- FeZr4Ru3Te4 [I-42m]: r²SCAN+rVV10 formation enthalpy -0.7 eV per atom
- HgFe2O4 [Fd-3m]: r²SCAN+U formation enthalpy -1.3 eV per atom
- Ta2Sb3S4 [P-1]: r²SCAN+D4 formation enthalpy -0.8 eV per atom
- LiNd3CuTa(Te2O6)(SO4)4(TeO3)2 [P1]: r²SCAN+U formation enthalpy -2.1 eV per atom
- NH4AgAl2(NH3)F8 [P1]: r2SCAN formation enthalpy -2.0 eV per atom
- LiBa2AgTe2F2 [P-4m2]: HSE06 formation enthalpy -2.3 eV per atom
- IrV3O9 [P-31c]: r2SCAN formation enthalpy -2.1 eV per atom
- Pb4TiIr3O14 [R-3m]: r2SCAN formation enthalpy -1.4 eV per atom
- Ba6In2O8(O2) [I4/m]: r2SCAN formation enthalpy -2.4 eV per atom
- Cu2NiAl [P4mm]: r2SCAN formation enthalpy -0.3 eV per atom
- LiBiZnO2(SO4) [Pnma]: PBEsol formation enthalpy -1.6 eV per atom
- NaLiMgSiTe4 [I-4]: r²SCAN+rVV10 formation enthalpy -0.7 eV per atom
- AgFeCl3 [R-3]: r2SCAN formation enthalpy -0.9 eV per atom
- K2MgSnSe4 [I-42m]: r²SCAN+rVV10 formation enthalpy -1.2 eV per atom
- IrSiTe [C2/c]: r²SCAN+rVV10 formation enthalpy -0.5 eV per atom
- HoCu4Al [Cmmm]: r2SCAN formation enthalpy -0.3 eV per atom
- K9HC13O(OH)8 [P1]: r²SCAN+rVV10 formation enthalpy -1.0 eV per atom
- Zr5Pb4 [P63/mcm]: r2SCAN formation enthalpy -0.4 eV per atom
- Rb31SrLaTi7O32 [P1]: r²SCANh formation enthalpy -2.2 eV per atom
- Zr3TaN4 [R-3m]: r2SCAN formation enthalpy -1.7 eV per atom
- Cr2Mo3O12 [R-3]: r2SCAN formation enthalpy -2.2 eV per atom
- Sr4Pt [Cmce]: r²SCAN+rVV10 formation enthalpy -0.4 eV per atom
- Pt3Au [P-3m1]: r2SCAN formation enthalpy 0.0 eV per atom
- Ba2Pt2O5 [P21/m]: r²SCAN+U formation enthalpy -1.7 eV per atom
- Cs2Sc9Te12 [P-31m]: r²SCAN+rVV10 formation enthalpy -1.4 eV per atom
- Li12Cu10Te11 [C2]: r²SCAN+rVV10 formation enthalpy -0.6 eV per atom
- Ho2Te5 [Cmcm]: r²SCAN+rVV10 formation enthalpy -1.2 eV per atom
- ThOs2P2 [I4/mmm]: r²SCAN+rVV10 formation enthalpy -0.8 eV per atom
- Fe4AsP3 [Pm]: r2SCAN formation enthalpy -0.3 eV per atom
- NbMo3Co4Si4 [P1]: r2SCAN formation enthalpy -0.5 eV per atom
- CsSc2ThTe2 [P-3m1]: r2SCAN formation enthalpy -0.7 eV per atom
- Ba2AlTaO6 [Fm-3m]: r2SCAN formation enthalpy -3.3 eV per atom